DFT results

Compound & Case & Method & Lowest zone-center optical phonon frequency (negative if imaginary) [cm^-1] \\
\hline
spinel nickel germanate & at 4 GPa & GGA-PBEsol & 165.2 \\